Computed values

Ag2CdGeTe2Se2 (C2), (100) plane strained biaxially by +1.5% by HSE06 -> theoretical band gap 0.69 eV
rock-salt tin monotelluride (Fm-3m), +3% strain along [110], no Poisson relaxation by HSE06 -> theoretical band gap 0.18 eV; vs experiment: unstrained SnTe (rock-salt, Fm-3m): band gap 0.3 eV (0 K, direct)
FeRh2In (P4/mmm), at 6 gigapascals by r2SCAN -> change in volume -2.967 %
TaZnGe2 (P4/mmm) by r2SCAN+rVV10 -> volume 16.3 Å³/atom
MgIn2SnN4 (I-42m) by PET-OMat-S (machine-learned potential) -> volume 15.2 Å³/atom
MnFeZnAl3 (I4/mmm) by PBEsol -> elastic constant C13 110.9 GPa, elastic constant C33 160.5 GPa, elastic constant C44 113.8 GPa, largest spin moment on one atom 1.290 μB, Poisson's ratio (Hill average) 0.289, longitudinal speed of sound in a polycrystal 6.380 km/s
Li5NbO5 (C2/m) by PBEsol -> formation energy -2.32 eV/atom
Sc2PN (R-3m) by r2SCAN -> resistivity from phonons at 300 K (in the basal plane) 22.07 μΩ cm, resistivity from phonons at 300 K (along c) 36.66 μΩ cm, electron-phonon coupling constant λ 0.228, electrons' mean free path at 300 K 13.62 nm
HfTi3P4 (Pm-3m) by PET-OMAD-S (machine-learned potential) -> volume 15.7 Å³/atom
RhPt (Pmmn) by OFR2 -> formation energy -0.02 eV/atom
SrVZnF6 (P312) by PBEsol (remark: without LO-TO splitting) -> highest zone-center phonon frequency 433 cm-1
yttrium oxytelluride (I4/mmm) by PET-OMAD-S (machine-learned potential) -> shear modulus (Hill average) 46.42 GPa, Young's modulus (Hill average) 116.9 GPa, elastic constant C11 307.4 GPa, elastic constant C12 -13.31 GPa, elastic constant C13 -22.51 GPa, elastic constant C33 236.4 GPa
cubic strontium difluoride (Fm-3m), strained +1.5% in shear between [001] and [110] by PET-MAD-S 1.6 (machine-learned potential) -> energy relative to the unstrained cell 0.384 meV/atom, shear stress 0.517 GPa
TiAuIn2 (P4/mmm) by MACE-MPA-0 (machine-learned potential) -> volume 19.5 Å³/atom
V3ReW2P6 (P-31m) by PBEsol -> bulk modulus 226 GPa
Cd2Zn3S2Se3 (Imm2), under uniaxial strain of -1.5% in the [010] direction by PBEsol -> volume 23.0 Å³/atom
CuAlSn (F-43m) by PET-OMat-S (machine-learned potential) (remark: without LO-TO splitting) -> highest zone-center phonon frequency 203 cm-1
In2GaAlAsSb3 (Cm) by PET-OMAD-S+D3(BJ) (machine-learned potential) -> longitudinal speed of sound in a polycrystal 3.875 km/s, transverse speed of sound in a polycrystal 2.029 km/s, elastic Debye temperature 220.3 K
sulfurous dichloride (P21/m) by rVV10 (remark: doubtful) -> mean electron effective mass 5.34 m_e
Cs2CaH2F2 (I4/mmm) by PBEsol -> formation energy -1.83 eV/atom
V6Mo (R-3), (0001) plane strained biaxially by -1.5% by MACE-MPA-0 (machine-learned potential) -> lowest optical phonon at the zone centre (negative if imaginary) 159.1 cm⁻¹
NbAu3 (P4/mmm) by PET-MAD-S 1.6 (machine-learned potential) -> formation energy -0.11 eV/atom
tetragonal Mn3Ge (I4/mmm) by WC (remark: not the ground state) -> theoretical band gap 0.00 eV; vs experiment: Mn3Ge (phase not stated): band gap 0 eV (a metal, no gap)
AlInSi2S6 (Cm), under uniaxial strain of +2.4% in the [100] direction by HSE06+D3(BJ) (remark: without LO-TO splitting) -> highest zone-center phonon frequency 597 cm-1